DFT results

DFT (LDA) run on Al₄N₃P in No. 156, at 12 GPa finished: N(E) within ~0.2 eV of E_F = 0.124 states/eV per atom
DFT-HSE06 run on NbRb₄O₄ in No. 12 finished: N(E) within ~0.2 eV of E_F = 0.516 states/eV per atom
DFT-HSE06 run on Ti₃B₂ in No. 127, on the lattice of V3B2 finished: N(E) within ~0.2 eV of E_F = 0.676 states/eV per atom
optB86b-vdW run on AuSn₃N in No. 221 (remark: doubtful) finished: N(E) within ~0.2 eV of E_F = 0.694 states/eV per atom
HSE12 run on InZnAgLi in No. 216, on the lattice of PdAgZnIn finished: N(E) within ~0.2 eV of E_F = 0.197 states/eV per atom, average band velocity magnitude at E_F = 15.23 10⁵ m/s
DFT-PBEsol run on CuNiLa₂Ge₂ in No. 187 finished: N(E) within ~0.2 eV of E_F = 0.657 states/eV per atom, Hill shear modulus = 36.59 GPa, Hill-averaged Young's modulus = 96.68 GPa, elastic stiffness coefficient c11 = 146.4 GPa, elastic stiffness coefficient c12 = 82.53 GPa, elastic stiffness coefficient c13 = 62.01 GPa
DFT-HSE06 run on WScMg₂S₃O₃ in No. 1 (remark: doubtful: a missing or small moment may come from starting with too little spin, or none) finished: N(E) within ~0.2 eV of E_F = 0.248 states/eV per atom
r2SCAN-L run on Hf3Se2 in I4/mmm finished: N(E) within ~0.2 eV of E_F = 0.307 states/eV per atom
DFT-PBEsol run on TiRh2Pd in P4/mmm finished: N(E) within ~0.2 eV of E_F = 0.784 states/eV per atom, average band velocity magnitude at E_F = 4.084 10⁵ m/s, Hill shear modulus = 131.8 GPa, Hill-averaged Young's modulus = 334.9 GPa, elastic stiffness coefficient c11 = 371.8 GPa, elastic stiffness coefficient c12 = 169.1 GPa
r2SCAN+SOC run on Mg2ZnAl in P63/mmc finished: N(E) within ~0.2 eV of E_F = 0.327 states/eV per atom
DFT (LDA) run on Ir₇Fe in No. 225, at 10 GPa (remark: not the ground state; doubtful) finished: N(E) within ~0.2 eV of E_F = 1.099 states/eV per atom
DFT-HSE06 run on PdPtLa₂P₂ in No. 187, -1% biaxial strain in the (0001) plane finished: N(E) within ~0.2 eV of E_F = 0.218 states/eV per atom, strain energy = 2.548 meV atom⁻¹, average in-plane normal stress (+ tensile, − compressive) = -2.250 GPa
DFT (LDA) run on NiRuMo₂ in No. 65 finished: N(E) within ~0.2 eV of E_F = 0.795 states/eV per atom, average band velocity magnitude at E_F = 4.223 10⁵ m/s
HISS+SOC run on SnHgSe in No. 67, +2% biaxial strain in the (001) plane, other dimensions held finished: N(E) within ~0.2 eV of E_F = 0.084 states/eV per atom
WC run on Ga₄Ca₂Sr in No. 71 finished: N(E) within ~0.2 eV of E_F = 0.598 states/eV per atom
LAK run on Ti₄PAsBiSb in No. 10, -3% biaxial strain in the (001) plane finished: N(E) within ~0.2 eV of E_F = 0.622 states/eV per atom
rev-vdW-DF2 run on CsC₂ in No. 139 finished: N(E) within ~0.2 eV of E_F = 0.798 states/eV per atom, average band velocity magnitude at E_F = 2.934 10⁵ m/s
WC run on L12 Rh₃Sc finished: N(E) within ~0.2 eV of E_F = 0.930 states/eV per atom, average band velocity magnitude at E_F = 3.952 10⁵ m/s
DFT-PBEsol run on MgNi₄Sb in No. 12 finished: N(E) within ~0.2 eV of E_F = 0.714 states/eV per atom, Hill shear modulus = 40.74 GPa, Hill-averaged Young's modulus = 112.4 GPa, Hill-averaged Poisson ratio = 0.380, longitudinal sound velocity v_l (polycrystalline) = 5.041 km s⁻¹, aggregate shear-wave velocity V_S = 2.221 km s⁻¹
DFT-r2SCAN run on ordered Hf₀.₅Zr₀.₅Mo₂ in No. 216 finished: N(E) within ~0.2 eV of E_F = 0.503 states/eV per atom
DFT (LDA) run on AlB2-type NbB2 in P6/mmm finished: N(E) within ~0.2 eV of E_F = 0.336 states/eV per atom, average band velocity magnitude at E_F = 8.366 10⁵ m/s, Hill shear modulus = 229.4 GPa, Hill-averaged Young's modulus = 553.6 GPa, elastic stiffness coefficient c11 = 647.4 GPa, elastic stiffness coefficient c12 = 122.2 GPa; vs observed: Young's modulus = 630 GPa
DFT-r2SCAN run on TiTa2Si2C5 in P3m1 finished: N(E) within ~0.2 eV of E_F = 0.328 states/eV per atom
DFT-r2SCAN run on Ti₅TaC₃ in No. 157 finished: N(E) within ~0.2 eV of E_F = 0.838 states/eV per atom
SCAN run on HfLaAs in No. 129 finished: N(E) within ~0.2 eV of E_F = 0.683 states/eV per atom